First-principles data

We ran HSE06 on Sb incorporated on the Ge sublattice in trigonal Mg3CuAl3Ge2 in P31m, #157 (1 out of 6) and found that its density of states within about 0.4 eV of the Fermi energy is 0.234 states/eV per atom.
We ran HISS+SOC on monoclinic PdAgF4 in P21/c, #14 (remark: doubtful: a missing or small moment may come from starting with too little spin, or none) and found that its density of states within about 0.4 eV of the Fermi energy is 0.125 states/eV per atom.